With HSE03, we obtain for the (0001) surface of MoSnSi in P3212 (9.3 Å film) a calculated electronic band gap of 0.00 eV. Calculations on the neutral H interstitial (Hᵢ) in Al1 In1 N3 Sc1 in #156 (periodic cell with 24 atoms) with DFT-r2SCAN (remark: doubtful) yield a net spin magnetic moment per cell of 0.125 Bohr magnetons and a maximum spin magnetic moment on a single atom of 0.023 Bohr magnetons. With Stillinger-Weber (force field), we obtain for ZnCdTeSe in Pmm2 an atomic volume of 28.0 Å³ per atom. With SCAN, we obtain for the (110) surface of zinc-blende BP in F-43m (8.0 Å film) (remark: doubtful: it includes the strain energy of another functional's geometry) a surface energy σ of 2.15 J/m2.